{"compound": "[Ge(C2O4)2(OH)2]²⁻ in aqueous solution", "system": "octahedral, singlet, ligand bound by 4 carboxyl O; ligand, in any protonation state: oxalate", "method": "ωB97M-V/SMD//B3LYP-D4 with no outer waters", "IAO-derived charge on the germanium atom [e]": 1.70, "mean intrinsic atomic orbital charge per oxalate ligand [e]": -1.34, "mean q_IAO per OH ligand [e]": -0.51, "IAO partial charge of the most positively charged hydrogen atom [e]": 0.399}